DFT results

At the DFT-r2SCAN level, Si substituting for Al in V2AlC MAX phase (P63/mmc) (1 in 8) shows a lattice constant a of 2.887 Å, a lattice constant c of 13.00 Å, a mean distance from the doped site to its 12 nearest neighbours of 2.772 Å and a change in volume per atom of -0.835 %.
At the PET-OMAD-S+D3(BJ) (machine-learned potential) level, a nanosheet of 1T-hafnium disulfide (1 ML) shows a formation energy of -1.57 eV per atom.
According to HSEsol, a (001)-oriented surface of B-tantalum pentoxide (C2/c) (8.1 Å thick layer) has an ionization potential of 9.48 eV.
At the DFT-PBEsol level, manganese at the silver position in Li<sub>2</sub>AgP (P6<sub>3</sub>/mmc) (1 of 6 replaced) shows a density of states within about 0.4 eV of the Fermi level of 0.196 states/eV per atom, a spin polarisation near the Fermi level of -53.85 %, a net spin moment of the cell of 4.02 μB and a largest spin moment on one atom of 3.427 μB.
At the PBE+D3(BJ) level, V substituting for Ta in TaWS4 (P-6m2) (1 in 4) shows a substitution energy of 0.48 eV.
At the DFT-PBE level, a (100)-oriented surface of PtNiSi<sub>2</sub> (Pmn2<sub>1</sub>) (7.0 Å thick layer) shows a surface energy of 1.56 J/m².
According to PET-OMat-S (machine-learned potential), the (11-20) surface of RhCo (P-6m2) (8.0 Å film) has a surface energy of 2.37 J/m².
According to BLYP, a (11-20)-oriented surface of GeSiCSn (R3m) (5.6 Å thick layer) (remark: doubtful: it includes the strain energy of another functional's geometry) has a surface energy of 0.89 J/m².
According to DFT-PBEsol, ordered Cd<sub>0.25</sub>Zn<sub>0.75</sub>S<sub>0.75</sub>Se<sub>0.25</sub> (Cm) has a calculated widest gap near the Fermi level of 1.372 eV and a calculated gap between filled and empty levels of 1.372 eV.
According to optB88-vdW, a (11-20)-oriented surface of InAlO<sub>3</sub> (R3c) (7.7 Å thick layer) (remark: doubtful: it includes the strain energy of another functional's geometry) has a surface energy of 1.52 J/m².
According to DFT-PBEsol, a neutral cadmium antisite on the silicon site in CdZnSiO<sub>4</sub> (I2<sub>1</sub>2<sub>1</sub>2<sub>1</sub>) (simulation box of 28 atoms) has a mean outward shift of the defect site's first shell of neighbours of 0.395 Å and a largest shift of a host atom of 0.692 Å.
At the DFT-PBE level, a neutral zinc monovacancy (site 2 of 4) in MgCdZn<sub>4</sub>O<sub>6</sub> (P1) (simulation box of 24 atoms) shows a mean outward shift of the defect site's first shell of neighbours of 0.158 Å and a largest shift of a host atom of 0.182 Å.
According to DFT-PBE, a (010)-oriented surface of ordered Mg<sub>0.5</sub>Hg<sub>0.25</sub>Zn<sub>0.25</sub>O (Amm2) (15.9 Å thick layer) has a calculated smallest direct gap of 0.609 eV.
At the MACE-MPA-0 (machine-learned potential) level, Ga2Al3As4Sb (R3m) shows an elastic constant C44 of 27.04 GPa.
At the DFT-PBEsol level, a (010)-oriented surface of WRuO<sub>4</sub> (Cmmm) (13.7 Å thick layer) shows a density of states within about 0.2 eV of the Fermi level of 0.464 states/eV per atom.
According to SevenNet-0 (machine-learned potential), a neutral O vacancy (next to 2 Si) in TiSi2O6 (C222) (36-atom cell, from the pure elements) has a formation energy of 5.71 eV.